Calculated properties

Formula, System, Theory, Remark, Result
"thermal ALD of TiSi2 on Si-terminated C49-TiSi2(021) (axes a < c < b) from TiF4, then SiH3N(CH3)2", "doses: 10 Pa for 2 s then 100 Pa for 10 s, with 5 s purges", a mean-field microkinetic model on optB88-vdW//rev-vdW-DF2 (worse than guessing on published processes), "this model missed its lab check; some by-products' volatility is assumed; no growth of TiSi2, with solid C favoured; that may be false, as this functional puts deposition too far uphill", net Si deposition per ALD cycle at 100 °C 0.00 atoms/nm²; net Ti deposition per ALD cycle at 100 °C 0.00 atoms/nm²; net Si deposition per ALD cycle at 200 °C 0.00 atoms/nm²; net Ti deposition per ALD cycle at 200 °C 0.00 atoms/nm²; net Si deposition per ALD cycle at 300 °C 0.070 atoms/nm²; net Ti deposition per ALD cycle at 300 °C 0.035 atoms/nm²
"thermal ALD of Ti5Si3 on Si/Ti-terminated Ti5Si3(0001) from Ti(N(CH3)2)2Cl2, then SiH3N(CH3)2", "doses: 10 Pa for 2 s then 100 Pa for 10 s, with 5 s purges", a mean-field microkinetic model on r²SCAN+rVV10//rev-vdW-DF2 (worse than guessing on published processes), "this model missed its lab check; growth from the precursor alone may be false; the model has no sink for the precursor's carbon, so any that stays limits growth; self-limited growth, off the film's composition, with solid Si3N4 favoured; not yet steady", net Si deposition per ALD cycle at 300 °C 1.3 atoms/nm²; net Ti deposition per ALD cycle at 300 °C 0.67 atoms/nm²
"thermal ALD of WSi2 on Si-terminated tetragonal WSi2(112) using WCl5, SiCl4 and H2 in sequence", "doses: 10 Pa for 2 s then 100 Pa for 10 s then 100 Pa for 10 s, with 5 s purges", a mean-field microkinetic model on optB88-vdW//rev-vdW-DF2 (worse than guessing on published processes), "this model missed its lab check; some by-products' volatility is assumed; saturation is unsure, as dense layers rebuild the surface; no growth of WSi2; that may be false, as this functional puts deposition too far uphill", net Si deposition per ALD cycle at 300 °C -0.0061 atoms/nm²